{"compound": "Ni3CuAl4", "space_group": "No. 123", "method": "r2SCAN meta-GGA", "density [g/cm³]": 6.007, "mean distance to the nearest neighbour [Å]": 2.483, "lattice constant a [Å]": 2.877, "lattice constant c [Å]": 11.61, "mean distance from the Ni site to its 8 nearest neighbours [Å]": 2.480}
{"compound": "MgAl3", "space_group": "No. 221", "method": "r2SCAN meta-GGA", "phonon-limited resistivity at 300 K [μΩ cm]": 3.9}